First-principles data

Crystal  System  Method  Remark  Change in adsorption energy from the clean surface (positive if weaker) [eV]
WO2Cl2 at Si-terminated WSi2(112) (tetragonal polymorph) precovered by 4.8 CH3 per nm²  slab cell with a surface area of 1.24 nm²  RPBE//rev-vdW-DF2  the same calculation in rev-vdW-DF2 missed its lab check on clean surfaces; the surface itself rearranges; the layer rearranges into a higher form than its reference, and a lower one may exist; it may split as it lands  2.81